{"compound": "alpha-Al2O3", "space_group": "R-3c", "system": "Si on Al's site next to a vacancy of Al, charge 0, C3 symmetry, atom: the defect's Si, with 6 O as neighbours", "method": "PBEsol at r²SCAN's lattice", "ωE (stiffest axis, all other atoms clamped) [cm^-1]": 499}
{"compound": "cubic In2O3", "system": "Si–N defect pair (Si_In–N_O), charge +4, C1 symmetry, atom: the defect's N, with 2 O and 1 Si as neighbours", "method": "DFT (r2SCAN)", "remark": "the defect has a further local mode, which wasn't calculated", "ωE (stiffest axis, all other atoms clamped) [cm^-1]": 854, "Einstein wavenumber along the intermediate principal axis (all other atoms fixed) [cm^-1]": 578, "lowest vibrational wavenumber from the single-atom partial Hessian (all other atoms frozen) [cm^-1]": 524}
{"compound": "molybdenite (MoS2)", "space_group": "No. 194", "system": "F–C defect pair (F_S–C_S), 2H polytype, at the measured lattice, charge -1, Cs symmetry, atom: the defect's F, with 3 Mo and 1 C as neighbours", "method": "DFT (r2SCAN)", "ωE (stiffest axis, all other atoms clamped) [cm^-1]": 372, "Einstein wavenumber along the intermediate principal axis (all other atoms fixed) [cm^-1]": 203, "lowest vibrational wavenumber from the single-atom partial Hessian (all other atoms frozen) [cm^-1]": 196}
{"compound": "B4 ZnO", "system": "Li–Li defect pair (Li_i–Li_Zn), charge 0, Cs symmetry, atom: the defect's Li with the shorter distance to its nearest O, with 3 O, 1 Li and 4 Zn as neighbours", "method": "DFT (r2SCAN)", "remark": "the structure may be metastable in r2SCAN", "ωE (stiffest axis, all other atoms clamped) [cm^-1]": 599, "Einstein wavenumber along the intermediate principal axis (all other atoms fixed) [cm^-1]": 404, "lowest vibrational wavenumber from the single-atom partial Hessian (all other atoms frozen) [cm^-1]": 347}
{"compound": "wurtzite AlN", "system": "vacancy–O defect pair (V_N–O_N), charge -2, Cs symmetry, atom: the defect's O, with 3 Al as neighbours", "method": "DFT (r2SCAN)", "ωE (stiffest axis, all other atoms clamped) [cm^-1]": 628, "Einstein wavenumber along the intermediate principal axis (all other atoms fixed) [cm^-1]": 510, "lowest vibrational wavenumber from the single-atom partial Hessian (all other atoms frozen) [cm^-1]": 319}
{"compound": "HfZrO4", "space_group": "Pc", "system": "Al on Hf's site next to N on O's site, polar orthorhombic phase, Hf and Zr in alternate (001) planes, charge +1, at a 3-fold site of O, C1 symmetry, atom: the defect's Al, with 4 O and 1 N as neighbours", "method": "DFT (r2SCAN)", "ωE (stiffest axis, all other atoms clamped) [cm^-1]": 530, "Einstein wavenumber along the intermediate principal axis (all other atoms fixed) [cm^-1]": 421, "lowest vibrational wavenumber from the single-atom partial Hessian (all other atoms frozen) [cm^-1]": 314}
{"compound": "3C-SiC", "system": "interstitial Si, 3C polytype, charge +3, Td symmetry, atom: the defect's Si, with 4 C and 6 Si as neighbours", "method": "RPBE at r²SCAN's lattice", "ωE (stiffest axis, all other atoms clamped) [cm^-1]": 546}
{"compound": "monoclinic HfO2", "space_group": "No. 14", "system": "S–N defect pair (S_O–N_O), charge +1, at a 3-fold site of O, C1 symmetry, atom: the defect's S, with 1 N, 3 Hf and 6 O as neighbours", "method": "DFT (r2SCAN)", "ωE (stiffest axis, all other atoms clamped) [cm^-1]": 500, "Einstein wavenumber along the intermediate principal axis (all other atoms fixed) [cm^-1]": 347, "lowest vibrational wavenumber from the single-atom partial Hessian (all other atoms frozen) [cm^-1]": 304}
{"compound": "bixbyite Y2O3", "system": "interstitial O, charge 0, C1 symmetry, atom: the defect's O, with 1 O and 3 Y as neighbours", "method": "DFT (r2SCAN)", "ωE (stiffest axis, all other atoms clamped) [cm^-1]": 648, "Einstein wavenumber along the intermediate principal axis (all other atoms fixed) [cm^-1]": 543, "lowest vibrational wavenumber from the single-atom partial Hessian (all other atoms frozen) [cm^-1]": 278}
{"compound": "zinc-blende SiGe", "space_group": "F-43m", "system": "P on Ge's site next to Sb on Si's site, an ordered alloy, charge 0, C3v symmetry, atom: the defect's P, with 3 Si as neighbours", "method": "DFT (r2SCAN)", "ωE (stiffest axis, all other atoms clamped) [cm^-1]": 368, "Einstein wavenumber along the intermediate principal axis (all other atoms fixed) [cm^-1]": 367, "lowest vibrational wavenumber from the single-atom partial Hessian (all other atoms frozen) [cm^-1]": 135}
{"compound": "rhombohedral perovskite AlLaO3", "system": "H–Mg defect pair (H_i–Mg_Al), charge -2, C1 symmetry, atom: the defect's H, with 2 La, 4 O and 1 Mg as neighbours", "method": "DFT (r2SCAN)", "remark": "may depend on the cell's size and k-points", "ωE (stiffest axis, all other atoms clamped) [cm^-1]": 1839, "Einstein wavenumber along the intermediate principal axis (all other atoms fixed) [cm^-1]": 1135, "lowest vibrational wavenumber from the single-atom partial Hessian (all other atoms frozen) [cm^-1]": 1075}
{"compound": "hexagonal La2O3", "system": "N–F defect pair (N_O–F_O), charge -2, at a 6-fold site of O and a 4-fold site of O, C1 symmetry, atom: the defect's F, with 6 La, 5 O and 1 N as neighbours", "method": "DFT (r2SCAN)", "ωE (stiffest axis, all other atoms clamped) [cm^-1]": 227, "Einstein wavenumber along the intermediate principal axis (all other atoms fixed) [cm^-1]": 199, "lowest vibrational wavenumber from the single-atom partial Hessian (all other atoms frozen) [cm^-1]": 187}